crystal & symmetry & theory & rms displacement along one axis at 298 K (Ca) [Å] & rms displacement along one axis at 298 K (O) [Å] & rms displacement along one axis at 298 K (Cl) [Å] \\
\hline
hexagonal Ca4Cl6O & #186 & r²SCAN & 0.119 & 0.098 & 0.124 \\